Formula, Symmetry, System, Method, Result
trigonal Th₂C, "P3̄m1, trigonal", single oxygen impurity atom, r²SCAN, heat of solution of O on C's site -5.04 eV; heat of solution of O on C's site at saturation 1.25 eV; change of volume by one atom of O on C's site -3.2 Å³
(001) monoclinic WTl₂O₄ surface, "C2, monoclinic", -, r²SCAN+rVV10, surface energy 0.25 J/m²